DFT results

formula, case, functional, remark, minimum Cl-In distance between adsorbate Cl and surface In [Å], minimum O-In distance between adsorbate O and surface In [Å], minimum Mo-O distance between adsorbate Mo and surface O [Å], minimum Mo-F distance between adsorbate Mo and surface F [Å], largest Δd(Mo-Cl) on adsorption [Å], largest Δd(Mo-O) on adsorption [Å]
MoO2Cl2 on the fluorinated (111) surface of bixbyite In2O3 carrying 10.1 F atoms per nm², "coverage 0.56 × 10¹⁴ cm⁻², molecular state", r²SCAN+rVV10, "one of several forms of this termination; at best metastable, as a reacted form is lower in r2SCAN+rVV10", 2.54, 2.46, 2.39, 2.09, 0.260, 0.034